DFT results

Within r2SCAN+rVV10//rev-vdW-DF2, the breakup of surface-bound SiClN(CH3)2 into surface-bound SiN(CH3)2 and Cl fragments on (021)-oriented, Si-terminated C49 TiSi2 (crystal axes chosen so that a < c < b) (remark: the same calculation in rev-vdW-DF2 missed its lab check) is found to have an activation barrier from the adsorbed reactant of 0.68 eV.